Computed values

At the HISS level, N on Ge's site in diamond-cubic Ge (Fd-3m) (net spin 0 μB at charge +1 and 1 μB at charge 0) shows a mass-weighted displacement ΔQ between the charge states (+1/0) of 0.84 amu^½ Å and a largest displacement of an atom between the charge states (+1/0) of 0.02 Å.
According to DFT-r2SCAN, H_i–N_C in 4H-carborundum (quasi-cubic C site, spin moment 1 μB in charge state +1 and 0 μB in charge state 0) (remark: one charge is never the lowest (negative U)) has a mass-weighted displacement ΔQ between the charge states (+1/0) of 1.11 amu^½ Å and a largest displacement of an atom between the charge states (+1/0) of 0.21 Å.